Crystal; Case; Functional; Remark; Axial ⁹¹Zr hyperfine coupling b (A∥ = a + 2b) [MHz]
monoclinic ZrO₂; Nb(Zr), charge -1, spin 1, about C1 symmetry, nucleus: Zr with 7 O at 2.07 to 2.26 Å, 3.43 Å from the atom with the most spin; r²SCAN on HSE06 geometries; "hardly checked against measurements for such a metal; the isotropic part lacks core polarization; in a test radical the isotropic part was over 25% off the all-electron value"; 0.21